r²SCAN+D3(BJ)-ATM gives In2Ga4AsSb5 (P3m1) a calculated HOMO-LUMO gap of 0.000 eV.

BEEF-vdW predicts that UPt5 (F-43m) has a N(E) within ~0.4 eV of E_F of 1.367 states/eV per atom, a spin polarisation in the vicinity of the Fermi level of 61.77 % and a largest on-site spin moment of 1.084 Bohr magnetons.

PBEsol gives LaNiGe2 (Pnma) a N(E) within ~0.4 eV of E_F of 0.413 states/eV per atom.

PBEsol predicts that the (110) surface of RbK2P (Fm-3m) (8.4 Å film) has a surface energy of 0.3 J m-2.

HSE06 gives FeIr2Rh(100) (I4/mmm) (thickness t = 5.7 Å) a N(E) within ~0.2 eV of E_F of 0.715 states/eV per atom, a spin polarisation in the vicinity of the Fermi level of 6.08 % and a largest on-site spin moment of 3.683 Bohr magnetons.

r²SCAN predicts that Zn substituting for Cu in CuInHfSe4 (Imma) (1 in 4) has a substitutional energy of -0.4 eV.

r²SCAN gives Co2AlGa (Fm-3m) a cell length a of 5.665 Å, a mass density of 7.840 g/cc, a mean nearest-neighbour (NN) spacing of 2.453 Å and an average nearest-neighbor distance around Al (CN = 8) of 2.453 Å.

r²SCAN predicts that a neutral vacant Zn site in Y2CuZnAs2O2 (P-4m2) (supercell size: 32 atoms) has a N(E) within ~0.4 eV of E_F of 0.292 states/eV per atom.

rVV10 predicts that As substituting for Se (next to 1 Mn and 2 P) in MnPSe4 (C2/m) (1 of 24 replaced) has a cell length a of 11.86 Å, a lattice constant b of 3.559 Å, a c-axis lattice parameter of 6.250 Å, an average of the 3 shortest interatomic distances from the doping site of 2.461 Å and a ΔV_atom/V_atom of -0.632 %.

HSE06 predicts that Na2BaFeV2O8 (P-3m1) has a largest on-site spin moment of 3.649 Bohr magnetons.

RPA@r²SCAN gives TiOsRuSi (F-43m) a mixing energy relative to TiRu2Si and TiOs2Si in the Fm-3m structure of -12.35 meV atom⁻¹.

MACE-MPA-0 (machine-learned potential) predicts that Hf substituting for Nb in NbRh4Al5 (P4/mmm) (1 of 4 replaced) has a substitutional energy of -0.3 eV.

PBEsol predicts that vanadium substituting for Nb in NbW3Mo2C3 (P3m1) (1 of 4 replaced) has a N(E) within ~0.4 eV of E_F of 0.443 states/eV per atom.

LDA gives beta-RbCO2(010) (thickness t = 22.6 Å) (remark: doubtful: it includes the strain energy of another functional's geometry) a surface energy of 1.5 J m-2.

r²SCAN+SOC gives Li substituting for Cu in SrNiCuGa (R3m) (1 of 8 replaced) a N(E) within ~0.4 eV of E_F of 0.537 states/eV per atom.

HSE06 gives the (010) surface of CaRhZn (Pnma) (13.1 Å film) (remark: doubtful: it includes the strain energy of another functional's geometry) a surface energy of 1.0 J m-2.